{"compound": "tetragonal HfTaGe(001) surface", "space_group": "I4/mmm", "system": "14.6 Å film", "method": "PBEsol", "calculated band gap [eV]": 0.00}
{"compound": "tetragonal BeZnSnGeP₄", "space_group": "I4̄", "method": "PET-OMAD-S (machine-learned potential)", "volume [Å³/atom]": 19.7}